Computed values

| Compound | Symmetry | Method | Result |
|---|---|---|---|
| Ge3MoO6 | No. 163 | r2SCAN+U | formation energy per atom -1.70 eV per atom |
| InGeSb | No. 139 | r2SCAN+rVV10 | V/N 27.1 A^3/atom |